Calculated properties

Within one-shot HSE06 on r²SCAN+rVV10 orbitals and geometries, an unsupported (101) nanosheet comprising 4 cationic layers of orthorhombic Pca21-ZrO2 (polar axis c, with 3 H2O taken up on each face and 1 × (H⁺ taken off on the positive face and H⁺ added on the negative face) per 37 Å² cell) (remark: not checked against measurements; sensitive to the arrangement of H) is found to have a change in ionisation energy from the bare film (from the bulk band edge, mean of both faces) of -0.60 eV.

an unsupported (100) nanosheet comprising 4 cationic layers of orthorhombic Pca21-HfO2 (polar axis c, with 2 H2O taken up on each face per 25 Å² cell) was studied in one-shot HSE06 on r²SCAN+rVV10 orbitals and geometries (remark: not checked against measurements; sensitive to the arrangement of H), where its change in ionisation energy from the bare film (from the bulk band edge, mean of both faces) equals -2.08 eV.

an isolated slab of 6 cation layers cleaved from bulk rutile TiO2 (P42/mnm) along the (100) plane (2×2 cell, with 3 NH3 taken up on each face per 54 Å² cell) was studied in one-shot HSE06 on r²SCAN+rVV10 orbitals and geometries (remark: not checked against measurements; sensitive to the arrangement of H), where its change in ionisation energy from the bare film (from the bulk band edge, mean of both faces) equals -2.85 eV.

Within one-shot HSE06 on r²SCAN+rVV10 orbitals and geometries, a free-standing (001) slab of tetragonal (P42/nmc) Hf0.5Zr0.5O2 with 6 cation layers (indexed on a 3.6 × 3.6 × 5.2 Å cell, Hf and Zr in alternate planes, with 2 HCl taken up on each face per 26 Å² cell) (remark: not checked against measurements; sensitive to the arrangement of H) is found to have a change in ionisation energy from the bare film (from the bulk band edge, mean of both faces) of 1.00 eV.

a free-standing (11-20) film of 10 cation layers cut from wurtzite (P63mc) ZnO (with 1 NH3 taken up on each face per 29 Å² cell) was studied in one-shot HSE06 on r²SCAN+rVV10 orbitals and geometries (remark: not checked against measurements; sensitive to the arrangement of H), where its change in ionisation energy from the bare film (from the bulk band edge, mean of both faces) equals -1.94 eV.

free-standing α-Al2O3 in the corundum structure (R-3c, (0001) slab, thickness = 8 cation layers) (indexed on a 4.8 × 4.8 × 13.0 Å cell, with 1 H2O taken up on each face per 20 Å² cell) was studied in one-shot HSE06 on r²SCAN+rVV10 orbitals and geometries (remark: not checked against measurements; sensitive to the arrangement of H), where its change in ionisation energy from the bare film (from the bulk band edge, mean of both faces) equals 1.04 eV.

Within one-shot HSE06 on r²SCAN+rVV10 orbitals and geometries, a free-standing (0001) film of 6 cation layers cut from α (corundum, R-3c) Ga2O3 (indexed on a 5.0 × 5.0 × 13.4 Å cell, with 2 H2O taken up on each face per 22 Å² cell) (remark: not checked against measurements; some molecules are loosely bound and turn easily; sensitive to the arrangement of H) is found to have a change in ionisation energy from the bare film (from the bulk band edge, mean of both faces) of 0.17 eV.